Computed values

Compound	Symmetry	Functional	E_f [eV per atom]
AcPdBr	P-3m1	r2SCAN+rVV10	-1.5
LaRhAsO	P4/nmm	r2SCAN meta-GGA	-2.2
lithium calcium yttrium fluoride Li2CaYF8	I-4	r2SCAN meta-GGA	-3.5
strontium yttrium aluminum sulfide Sr2YAlS5	Cmc21	r2SCAN meta-GGA	-2.1
Os2NBr8	C2/m	r2SCAN+rVV10	-0.2
Y-Rh-Ga compound Y4RhGa3	Pmm2	r2SCAN meta-GGA	-0.8
Er-Al compound Er3Al2	P42/mnm	r2SCAN meta-GGA	-0.4
K2PtO2	Cmc21	r2SCAN meta-GGA	-1.2